[r²SCAN+rVV10] monoclinic ZnBa2SbP (space group P21/m), evaluated at temperature T = 300 K: median speed of the phonons responsible for heat conduction along the hardest heat-flow direction = 1.1 km/s, median τ of heat-carrying phonons along the direction of lowest κ = 12 ps
[r²SCAN+rVV10] BaGeSiS4 (space group P21/m), at 300 K: median speed of the phonons responsible for heat conduction along the hardest heat-flow direction = 1.6 km/s, median τ of heat-carrying phonons along the direction of lowest κ = 19 ps
[r²SCAN] BaHfGe2O7 (space group C2), at 300 K: median group velocity of heat-carrying phonons along the direction of highest thermal conductivity = 2.3 km/s, median relaxation time of heat-carrying phonons along the highest-κ direction = 6.9 ps
[r²SCAN] LiCdBO3 (space group P-6), at 600 K: median speed of the phonons responsible for heat conduction along the hardest heat-flow direction = 2.3 km/s, median τ of heat-carrying phonons along the direction of lowest κ = 8.4 ps
[r²SCAN+rVV10] orthorhombic La2Te4SeS (space group Amm2), evaluated at temperature T = 300 K: median speed of the phonons responsible for heat conduction along the hardest heat-flow direction = 1.5 km/s, median τ of heat-carrying phonons along the direction of lowest κ = 39 ps
[r²SCAN+rVV10] rhombohedral LaKS2 (space group R-3m), evaluated at temperature T = 600 K: median speed of the phonons responsible for heat conduction along the hardest heat-flow direction = 1.6 km/s, median τ of heat-carrying phonons along the direction of lowest κ = 11 ps
[r²SCAN] orthorhombic ZnCa2AsP (space group Cmc21), evaluated at temperature T = 600 K: median group velocity of heat-carrying phonons along the direction of highest thermal conductivity = 2.2 km/s, median relaxation time of heat-carrying phonons along the highest-κ direction = 3.5 ps
[r²SCAN+rVV10] MnSeS (space group R3m), at 300 K: median group velocity of heat-carrying phonons along the direction of highest thermal conductivity = 2.4 km/s, median relaxation time of heat-carrying phonons along the highest-κ direction = 21 ps
[r²SCAN] monoclinic Cu2Na2TeO6 (space group C2/m), evaluated at temperature T = 600 K: median speed of the phonons responsible for heat conduction along the hardest heat-flow direction = 1.8 km/s, median τ of heat-carrying phonons along the direction of lowest κ = 5.0 ps
[r²SCAN] Li3FeN2 (space group Ibam), at 300 K: median group velocity of heat-carrying phonons along the direction of highest thermal conductivity = 5.3 km/s, median relaxation time of heat-carrying phonons along the highest-κ direction = 2.5 ps
[r²SCAN] monoclinic Y4N2S3 (space group C2/m), evaluated at temperature T = 300 K: median group velocity of heat-carrying phonons along the direction of highest thermal conductivity = 2.4 km/s, median relaxation time of heat-carrying phonons along the highest-κ direction = 16 ps
[r²SCAN+rVV10] rhombohedral SiAsSe3 (space group R-3), evaluated at temperature T = 300 K: median group velocity of heat-carrying phonons along the direction of highest thermal conductivity = 1.8 km/s, median relaxation time of heat-carrying phonons along the highest-κ direction = 9.5 ps